DFT results

* W(110)-(2×1)-O (0.5 ML, threefold hollow sites), reaction Ru(tmm)(CO)3 → Ru(CO)3* + tmm* (Ru(tmm)(CO)3 = tricarbonyl(trimethylenemethane)ruthenium), 1.13 nm² supercell, gas pressure 10 Pa: transition-state theory on rev-vdW-DF2//r2SCAN+rVV10 (remark: this method missed its lab check on sticking probabilities; a bond of the adsorbed molecule is much longer than in the gas; a lower, reacted state exists; a structure isn't fully relaxed; the saddle covers only part of the step; the saddle may be that of another motion; with estimated vibrations) log10 of the net rate per site in s⁻¹, ignoring competing reactions (150 °C) -5.8, log10 of the net rate per site in s⁻¹, ignoring competing reactions (250 °C) -5.2, log10 of the net rate per site in s⁻¹, ignoring competing reactions (350 °C) -4.8, log10 of the net rate per site in s⁻¹, ignoring competing reactions (450 °C) -4.4
* clean Cu(110), HfCl4 adsorbed on a full inhibitor layer of butanethiol (bound by BuSH → C4H9S* + ½ H2; 5.6 per nm²), less one molecule per cell,, A = 1.08 nm² per cell: r2SCAN+rVV10 shortest distance from the molecule's Hf to an inhibitor's H 3.09 Å, height of the precursor's Hf above the undisturbed layer's top heavy atom 1.4 Å, net Bader charge of the adsorbed molecule 0.01 e
* Mo native oxide, modeled as a-MoO3 with 4.1 OH/nm², reaction O-H* + Ru(cymene)(chd) → O-Ru(cymene)(chd·H)* (Ru(cymene)(chd) = (1,3-cyclohexadiene)(p-cymene)ruthenium), 1.46 nm² supercell, gas pressure 10 Pa: transition-state theory on rev-vdW-DF2//r2SCAN+rVV10 (remark: this method missed its lab check on sticking probabilities; a lower path may exist; an upper limit; from a constrained structure, not a true saddle; one patch of a glass that a learned potential made; the product can fall back, so it assumes a further step that takes 1 s; with estimated vibrations) log10 of the net rate per site in s⁻¹, ignoring competing reactions (150 °C) -6.9, log10 of the net rate per site in s⁻¹, ignoring competing reactions (250 °C) -6.8, log10 of the net rate per site in s⁻¹, ignoring competing reactions (350 °C) -8.1, log10 of the net rate per site in s⁻¹, ignoring competing reactions (450 °C) -9.1
* amorphous HfO2 with 6.7 F per nm², reaction F* + Hf(NEtMe)4 → NEtMe* + HfF(NEtMe)3 (Hf(NEtMe)4 = tetrakis(ethylmethylamido)hafnium), 1.19 nm² cell, gas at 10 Pa: transition-state theory on r2SCAN+rVV10 (remark: not checked against measurements; one patch of a glass that a learned potential made; the slab has a lower form) Arrhenius activation energy of desorption of the gaseous product (250 °C) 2.03 eV, log10 of the prefactor of desorption of the gaseous product in s⁻¹ (250 °C) 22.3, log10 of the rate constant of desorption of the gaseous product in s⁻¹ (250 °C) 2.7
* bare Ru(0001), reaction Ru(tmm)(CO)3 → C7H5O3Ru* + H* (by C-H scission; Ru(tmm)(CO)3 = tricarbonyl(trimethylenemethane)ruthenium) at a full inhibitor layer of 1,3-diisopropylimidazol-2-ylidene (bound by IiPr → C9H15N2* + ½ H2; 1.9 per nm²), less one molecule per cell,, 1.57 nm² cell: optB88-vdW//r2SCAN+rVV10 (remark: not checked against measurements; other bonds change too) transition-state energy (relative to the separated reactants) -3.08 eV, activation barrier (from the adsorbed state) 0.08 eV, shift of the transition-state energy by the inhibitor (inhibited less uninhibited surface, each at its best site) -0.36 eV, reaction energy (from the separated reactants to the adsorbed products) -3.81 eV
* TiN(111), with a full layer of O in the places of the next N, and H on one O in three, carrying the product of O-H* + Ru(tmm)(CO)3 → O-Ru(CO)3(tmm·H)*, H2 adsorbed, 0.93 nm² cell: rev-vdW-DF2//r2SCAN+rVV10 (remark: not checked against measurements; the precursor's own reaction is doubtful; the reference surface relaxed to a lower form) molecular adsorption energy (negative if bound) -0.11 eV
* α-cristobalite SiO2(101) with 4.9 NH2 per nm², reaction Mo(CO)6 → MoC6O6(NH2)* (in which the surface's Si-N bond parts, with what it took from the surface in brackets), 1.63 nm² cell: r2SCAN+rVV10 (remark: the slab has a lower form; the surface is metastable, as it has a lower form) Bader charge of the reacting Si atom at the transition state 3.32 e, Bader charge of the reacting N atom at the transition state -1.31 e, Bader charge of the reacting C atom at the transition state 0.88 e, Bader charge of the reacting O atom at the transition state -1.32 e
* amorphous Si3N4 with 4.3 NH2 and 4.3 NH per nm², reaction N-H* + Ru(tmm)(CO)3 → N-Ru(CO)3(tmm·H)* (Ru(tmm)(CO)3 = tricarbonyl(trimethylenemethane)ruthenium) at a full inhibitor layer of pinacolborane (bound by HBpin + H* → BC6H12O2* + H2; 1.7 per nm²), less one molecule per cell,, 1.16 nm² cell, gas at 10 Pa: transition-state theory on optB88-vdW//r2SCAN+rVV10 (remark: not checked against measurements; its edge-sharing tetrahedra may be unusually reactive; one patch of a glass that a learned potential made; the slab has a lower form; with estimated vibrations) Arrhenius activation energy of the reaction from the adsorbed state (250 °C) 1.03 eV, log10 of the rate constant of the reaction from the adsorbed state in s⁻¹ (250 °C) 3.3, log10 of the reverse rate constant in s⁻¹ (250 °C) 8.1, log10 of the forward rate per site in s⁻¹, ignoring the reverse reaction (250 °C) -1.8
* pristine Si–Co–Si trilayer-terminated CoSi2(111), reaction MoF6 → MoF5* + F*, 1.10 nm² supercell, gas pressure 10 Pa: transition-state theory on rev-vdW-DF2//r2SCAN+rVV10 (remark: this method missed its lab check on sticking probabilities; a higher saddle may lie on the way; a lower path may exist; a structure isn't fully relaxed; includes a rearrangement of the surface; other bonds change too; the adsorbed molecule has a nearly broken bond; the saddle covers only part of the step; the saddle may be that of another motion) Arrhenius activation energy of the reaction from the adsorbed state (250 °C) 0.15 eV, log10 of the rate constant of the reaction from the adsorbed state in s⁻¹ (250 °C) 11.5, log10 of the forward rate per site in s⁻¹, ignoring the reverse reaction (250 °C) 4.2